Computed values

Crystal, Symmetry, System, Functional, Remark, Result
"polar orthorhombic (space group No. 29) Hf₀.₅Zr₀.₅O₂ with La on 6.25% of cation sites, compensating V_O on 1.56% and uncompensated V_O on 3.12% of O sites", -, "stress-free, one quasi-random Hf15Zr15La2O61 cell", r2SCAN+rVV10, -, "volume/cation 33.97 Å³; d_polar, anion average, referenced to fluorite sites 0.285 Å"
gaseous ZnEt(iPr), -, name: ethyl(isopropyl)zinc, binary-encounter-Bethe (BEB) theory on Hartree-Fock orbitals with an ωB97M-V threshold, not checked against measurements, maximum total ionisation cross section by electron impact 16.8 Å²; electron impact energy at maximum σ_ion 75 eV
"Pd transport along the Σ7 symmetric tilt grain boundary of fcc Au (boundary plane (321), tilt axis [1̄11])", -, -, r²SCAN, this method missed its lab check, "Ea along [1̄11], with any defect formation energy included 0.94 eV"
polar orthorhombic (space group No. 29) HfO₂ with Si on 3.12% of cation sites and uncompensated V_O on 3.12% of the O sublattice, -, "stress-free, one quasi-random Hf31SiO62 cell", r2SCAN+rVV10, not checked against measurements, "polycrystalline bulk modulus in the Hill approximation 217 GPa; Hill average of the shear modulus, μH 112 GPa"
aqueous Si-C hydrolysis of low-k OSG (cluster model Si(CH₃)₃-CH₃), -, "3 further explicit waters, in pure water, dissociative path", r2SCAN-D4/SMD//B3LYP-D4, this method missed its lab check, "ΔG(separated reactants → reactant complex) at 25 °C 20.7 kJ mol⁻¹; Gibbs energy of the first transition state relative to the separated reactants (Si-C breaks and H transfer, 25 °C) 202.7 kJ/mol; Gibbs energy of the reaction intermediate referenced to the infinitely separated reactants (after bond scission, with no group in its place, 25 °C) 199.0 kJ mol⁻¹; free energy of the product complex with respect to the isolated reactants at 25 °C -79.6 kJ mol⁻¹"
CH₃CH₂C(O)CHCHCCH(ads) on Mo(110), -, -, optB88-vdW//rev-vdW-DF2, the same calculation in rev-vdW-DF2 missed its lab check on binding energies, "ΔG_ads (harmonic approximation, 200 °C, 10 Pa) -4.41 eV; ΔG_ads (harmonic approximation, 300 °C, 10 Pa) -4.06 eV; ΔG_ads (harmonic approximation, 400 °C, 10 Pa) -3.72 eV"
lead sulfide PbS, Fm3̄m, glide on (111) with slip vector 1/2[11̄0], HSE06 on r2SCAN geometries, "not checked against measurements; the crystal is soft or unstable, so it depends on the cell's height", unstable stacking fault energy γ_usf with in-plane relaxation also allowed 320 mJ/m²
2H-phase WS₂ (P63/mmc) with 3.12% Ta-for-W substitution (dopant concentration 5.7×10²⁰ cm⁻³), -, "bulk layered crystal, periodic array of neutral dopants, at the undoped r2SCAN+rVV10 lattice, no spin-orbit coupling", TASK on r2SCAN+rVV10 geometries, the same calculation in HSE06 missed its lab check, "calculated Eg(doped) − Eg(undoped), taken between host-like band edges -0.048 eV"
cyclic C(CH₂CH₃)CH₂CH₂CHCHCH adsorbed on the Ru(101̄5) surface, -, -, r2SCAN+rVV10//rev-vdW-DF2, the same calculation in rev-vdW-DF2 missed its lab check, Ead (negative = bound) -3.62 eV; reaction energy of formation from gaseous CH₄ and gaseous H₂ 5.02 eV
pristine MgO(100), -, "surface O atom (bonded to 5 Mg, and to Al of the adsorbate; 0.2 Å above the adsorbate-free surface's top heavy atom) beside intact adsorbed AlMe3, coverage 0.71 per nm²", r2SCAN+rVV10, -, shortest O-Mg bond distance 2.18 Å; longest O–Mg bond length 2.37 Å; O–Al bond length to the adsorbate 1.86 Å
monoclinic (P21/c) HfO2 with Ce on 6.25% of the cation sites, -, "clamped to the polar phase's (001) plane at +1% biaxial strain, in its own lowest orientation, one quasi-random Hf30Ce2O64 cell", LDA, not checked against measurements, "shortest edge length of the pseudo-cubic unit cell 5.056 Å; pseudocubic lattice parameter bpc, with apc ≤ bpc ≤ cpc 5.189 Å; longest pseudocubic lattice parameter 5.252 Å"
BN, F-43m, P on N's site, r²SCAN, -, dNN(P–B) at q = +1 1.75 Å; displacement of P from the lattice site in charge state +1 0.03 Å; dNN(P–B) at q = 0 1.75 Å; displacement of P from the lattice site in charge state 0 0.00 Å
(111) SrTiO₃/SrHfO₃ perovskite SL, -, "1 and 3 cation planes in turn, stress-free", HSE06 on r2SCAN+rVV10 geometries, not checked against measurements, E_form from 0.25 perovskite-type SrTiO₃ and 0.75 perovskite-type SrHfO₃ 54.3 meV per formula unit
one Nb atom on free-standing monolayer h-BN with a divacancy, -, -, RPBE on r2SCAN+rVV10 geometries, not checked against measurements; leaving the opening costs more, through-plane migration barrier across the sheet from the landing site 1.10 eV
the reaction SiH3SiH2SiH2* → SiH3SiH2* + SiH2* on Si-terminated Mo3Si(110), -, -, r2SCAN+rVV10//rev-vdW-DF2, not checked against measurements; an adsorbate has partly split, ΔE_rxn (species adsorbed separately) -1.04 eV
hexagonal La2O3, P-3m1, Ru on La's site, r²SCAN, the spin is unsure, "local magnetic moment on the Ru atom in charge state -2, within its PAW sphere 0.92 Bohr magnetons"
a-HfO₂/a-In₃GaZn₂O₈ interface with a nearby oxygen vacancy, -, "2.8 Å into the amorphous In3GaZn2O8 from interface 2, at a site bonded to 3 In + 1 Zn", HSE06, one site in one model; this method missed its lab check, "isotropic part of the 115In hyperfine tensor at the atom with the largest spin, charge state +1 2528.9 MHz"
"Si(111), with one Cl on each top Si atom", -, "recoil ejection of SiCl from the surface, kick 25° from the outward normal at a random open azimuth to the group SiCl as a whole, which has 3 Si-Si bonds to the surface and whose Si lies 2.06 Å below the highest atom, 1.15 nm² cell at 0 K", r²SCAN, Bader's method divides the host's own bonds unreliably, initial Bader charge of the Si recoil atom 0.76 e; pre-recoil average Bader net charge of the silicon atoms bonded to it 0.01 e
an extra Rh atom in amorphous SiO2, -, "charge +1, mean over cells", PBEsol on r2SCAN geometries, the same calculation in r2SCAN missed its lab check; a learned potential made the glass, migration barrier over 10 Å from the lowest-energy site 0.72 eV
gas-phase reaction [TaCl5]2 → 2 TaCl5, -, -, ωB97M(2)//PBE0-D3(BJ), not checked against measurements, Δ_dissH(298 K) 74.7 kJ mol⁻¹
single gas-phase pair of neutral Sr and Ba atoms, -, "lowest electronic state found, relative to the separate atoms", scalar-relativistic PBE0, not checked against measurements, interaction potential at an internuclear distance of 3.75 Å 0.196 eV
clean Cu(111), -, "C atom (in C5MoO5; bonded to O and Mo, and to Cu of the surface; one of 2 alike) of the adsorbed product of the step Mo(CO)6 → Mo(CO)5* + CO*, coverage 1.14 per nm²", RPBE ΔSCF on r2SCAN+rVV10 geometries, not checked against measurements; the product may have lower forms, "chemical shift ΔEb of the C 1s photoelectron line after adding the work function of the surface without adsorbates, taking C attached to O and Mo in gas-phase Mo hexacarbonyl as zero -2.60 eV"
beta-Si₃N₄, P6₃/m, "C substitutional on Si neighboring an O substitutional on N, charge +1, on the N site with 3 Si at 1.73 Å, atom: C with 3 N at 1.38 to 1.40 Å, part of the defect", r²SCAN, -, ground-state Bader charge of C 1.57 e
perovskite-phase CaTiO₃, -, "(110) film at 0% biaxial strain, space group P-1, pseudocubic axes a ≤ b", PBEsol on r2SCAN+rVV10 geometries, this method missed its lab check, optical relative permittivity parallel to a 6.29; ion-clamped dielectric constant along b 6.28; optical-frequency dielectric constant for E ∥ c 6.29